Computed values

At the HSE06@PBE level, In4TeSeS2 (space group Cm) shows a calculated minimum vertical band gap of 1.203 eV. At the PET-OMAD-S (machine-learned potential) level, V3Ta2NbC6 (space group P-6) shows a G_VRH of 111.4 GPa, a Hill-averaged Young's modulus of 292.3 GPa, an elastic stiffness constant C11 of 382.6 GPa, an elastic stiffness constant C12 of 210.3 GPa, an elastic stiffness constant C13 of 145.2 GPa and an elastic stiffness constant C33 of 572.4 GPa. At the PBEsol level, TiCrSb2 (space group P-3m1) shows a ΔEf of -0.20 eV atom⁻¹. According to PBEsol, In substituting for Si (site 2 of 2) in SiGe (space group I212121) (1 in 16) has a substitution energy of 0.89 eV. According to TPSS, TiN has a density of states N(E) averaged over approximately EF ± 0.4 eV of 0.410 states/eV per atom. According to vdW-DF, a sheet of MoSeTe (space group Cm) (1 layer) (remark: doubtful) has a conduction band minimum below the vacuum level of 3.39 eV. At the PBEsol level, ordered Na0.5Li0.5TaO3 (space group R3) shows a mean electronic dielectric constant ε∞ of 5.114, a long-wavelength refractive index n∞ averaged over polarisation directions of 2.261 and a double refraction (ne − no) of 0.011. According to r²SCAN, a LiVO2(11-20) slab (space group R-3m) (4.1 Å thick layer) has a work function of 3.02 eV.